First-principles data

| formula | space group | functional | result |
|---|---|---|---|
| orthorhombic FeSmB₄ | No. 55 | DFT (r2SCAN) | TC without 4f moments 238 K; spin wave stiffness D 382 meV Å²; micromagnetic exchange constant 4.0 pJ/m |
| double perovskite MnNiNd₂O₆ | - | DFT (r2SCAN) | TC without 4f moments 149 K; magnetic ordering temperature in the mean-field approximation with 4f moments omitted 245 K; Curie-Weiss temperature ΘCW (4f moments not included) 222 K; magnon bandwidth 132 meV; spin wave stiffness D 61 meV Å²; micromagnetic exchange constant 1.1 pJ/m |